DFT results

Compound & Theory & Result \\
\hline
H$_2$O/γ-TiAl(110) (Al-terminated) & rev-vdW-DF2 & smallest bond length between O of the adsorbate and Al of the surface 2.08 Å; internal O-H bond length of the adsorbate 0.98 Å \\
CO$_2$ surface species on an Al$_3$Ti(110) slab with aluminum termination & rev-vdW-DF2 & smallest bond length between O of the adsorbate and Al of the surface 1.85 Å; smallest bond length between C of the adsorbate and Ti of the surface 2.30 Å; smallest bond length between C of the adsorbate and Al of the surface 2.44 Å; internal O-C bond length of the adsorbate 1.32 Å \\